Simulation summary

| Crystal | System | Theory | Remark | Result |
|---|---|---|---|---|
| entrance-channel complex of the gas-phase IrCl3 + Al(C2H5)3 → Ir(C2H5)Cl2 + Al(C2H5)2Cl exchange reaction | triplet | ωB97X-D3(BJ) | - | ΔS(298 K, 1 bar) relative to separated reactants -197.3 J/(mol K); iridium–aluminum interatomic distance for the additional bond joining the reactants 2.56 Å; bond order (Mayer) of the additional Ir···Al bonding interaction between the reactants 0.55; iridium–carbon interatomic distance for the additional bond joining the reactants 2.59 Å; bond order (Mayer) of the additional Ir···C bonding interaction between the reactants 0.20; iridium–hydrogen interatomic distance for the additional bond joining the reactants 1.86 Å |
| product complex of the gas-phase protolysis Ti(N(CH3)2)4 + (CH3)3CNH2 → Ti((CH3)3CNH)(N(CH3)2)3 + HN(CH3)2 | spin singlet | ωB97X-D3(BJ) | - | ΔS(298 K, 1 bar) relative to separated reactants -204.2 J/(mol K); net Hirshfeld charge on the first reactant moiety 0.05 e |
| the reactant complex of the gas-phase ligand exchange BBr(CH2CH3)2 + Zn(C2H5)2 → B(CH2CH3)3 + Zn(C2H5)Br | singlet | ωB97X-D3(BJ) | - | ΔS(298 K, 1 bar) relative to separated reactants -183.3 J/(mol K); net Hirshfeld charge on the first reactant moiety 0.09 e |
| product complex of the gas-phase protolysis MnCp2 + HCl → MnCpCl + CpH | sextet | ωB97X-D3(BJ) | a ground state's spin is unsure | ΔS(298 K, 1 bar) relative to separated reactants -123.5 J/(mol K) |
| reactant complex of the gas-phase protolysis Cu(iPr-amd) + H2O2 → Cu(OOH) + HiPr-amd | singlet; HiPr-amd: N,N'-diisopropylacetamidine, iPr-amd: N,N'-diisopropylacetamidinate | ωB97X-D3(BJ) | - | ΔS(298 K, 1 bar) relative to separated reactants -172.6 J/(mol K); net Hirshfeld charge on the first reactant moiety 0.03 e |
| reactant-side complex (gas-phase ligand exchange, MoH$_3$Cl + AlH$_3$ → MoH$_4$ + AlH$_2$Cl) | spin triplet | ωB97X-D3(BJ) | - | ΔS(298 K, 1 bar) relative to separated reactants -129.4 J/(mol K); molybdenum–aluminum interatomic distance for the additional bond joining the reactants 2.65 Å; bond order (Mayer) of the additional Mo···Al bonding interaction between the reactants 0.55; hydrogen–aluminum interatomic distance for the additional bond joining the reactants 1.79 Å; bond order (Mayer) of the additional H···Al bonding interaction between the reactants 0.37; net Hirshfeld charge on the first reactant moiety 0.04 e |
| product complex for the gas-phase protonolysis reaction GaHF$_2$ + H$_2$ → GaH$_2$F + HF | spin singlet | ωB97X-D3(BJ) | - | ΔS(298 K, 1 bar) relative to separated reactants -106.7 J/(mol K); fluorine–hydrogen interatomic distance for the additional bond joining the reactants 1.57 Å; bond order (Mayer) of the additional F···H bonding interaction between the reactants 0.14; net Hirshfeld charge on the first reactant moiety -0.08 e |
| the reactant complex of the gas-phase abstraction Rh(MeCp)(chd) + H → Rh(cyclo[CH2CHCHCHCHCH])(MeCp) + H2 | doublet; chd: 1,3-cyclohexadiene | ωB97X-D3(BJ) | - | ΔS(298 K, 1 bar) relative to separated reactants -89.2 J/(mol K); rhodium–hydrogen interatomic distance for the additional bond joining the reactants 1.56 Å; bond order (Mayer) of the additional Rh···H bonding interaction between the reactants 0.87; net Hirshfeld charge on the first reactant moiety 0.10 e; N$_α$ − N$_β$ on the first reactant fragment 0.98 |
| product complex (PC) for the silylation MoOF$_4$(g) + SiHCl$_3$(g) → MoO(SiCl$_3$)F$_3$(g) + HF(g) | spin singlet | ωB97X-D3(BJ) | - | ΔS(298 K, 1 bar) relative to separated reactants -143.6 J/(mol K); net Hirshfeld charge on the first reactant moiety -0.14 e |
| intermediate of the gas-phase ligand exchange Rh(CH2CHCH2)3 + Al(N(CH3)2)3 → Rh(CH2CHCH2)2(N(CH3)2) + Al(CH2CHCH2)(N(CH3)2)2 | in the singlet state, with the new bonds and those yet to be cleaved | ωB97X-D3(BJ) | - | ΔS(298 K, 1 bar) relative to separated reactants -221.1 J/(mol K); net Hirshfeld charge on the first reactant moiety 0.18 e |
| reactant complex of the gas-phase ligand exchange MoCp2Cl2 + AlH3 → MoHCpCl2 + AlH2Cp | spin singlet | ωB97X-D3(BJ) | - | ΔS(298 K, 1 bar) relative to separated reactants -158.6 J/(mol K); chlorine–aluminum interatomic distance for the additional bond joining the reactants 2.34 Å; bond order (Mayer) of the additional Cl···Al bonding interaction between the reactants 0.57; net Hirshfeld charge on the first reactant moiety 0.36 e |
| reaction intermediate of Co(CH$_2$CHCH$_2$)(CO)$_3$ + Al(CH$_3$)$_3$ → Co(CH$_3$)(CO)$_3$ + Al(CH$_2$CHCH$_2$)(CH$_3$)$_2$ (ligand exchange, gas phase) | in the singlet state, with the new bonds and those yet to be cleaved | ωB97X-D3(BJ) | - | ΔS(298 K, 1 bar) relative to separated reactants -188.6 J/(mol K); net Hirshfeld charge on the first reactant moiety 0.15 e |
| reactant-side complex (gas-phase ligand exchange, IrH$_3$F$_3$ + AlH$_3$ → IrH$_4$F$_2$ + AlH$_2$F) | spin quartet | ωB97X-D3(BJ) | a species has a lower, rearranged form; a species is a high-lying quartet, not what would really form | ΔS(298 K, 1 bar) relative to separated reactants -123.2 J/(mol K) |
| reactant complex of the gas-phase protolysis Ru(MeCp)2 + HCOOH → Ru(HCOO)(MeCp) + MeCpH | singlet; MeCpH: 1-methylcyclopentadiene | ωB97X-D3(BJ) | - | ΔS(298 K, 1 bar) relative to separated reactants -152.9 J/(mol K); net Hirshfeld charge on the first reactant moiety 0.06 e |
| reactant complex of the gas-phase reaction Ru(acac)2(CO)2 + C6H5OH → Ru(OC6H5)(acac)(CO)2 + Hacac | singlet; second reactant: a molecular model of a phenolic hydroxyl; surface modeled: an oxidised carbon mask, or a resist; Hacac: acetylacetone (enol), acac: acetylacetonate | ωB97X-D3(BJ) | - | ΔS(298 K, 1 bar) relative to separated reactants -176.9 J/(mol K); net Hirshfeld charge on the first reactant moiety 0.10 e |
| reactant complex of the gas-phase ligand exchange Mo(CH2CHCH2)Cp(CO)2 + Al(C2H5)3 → Mo(C2H5)Cp(CO)2 + Al(CH2CHCH2)(C2H5)2 | spin singlet | ωB97X-D3(BJ) | - | ΔS(298 K, 1 bar) relative to separated reactants -183.0 J/(mol K); net Hirshfeld charge on the first reactant moiety 0.18 e |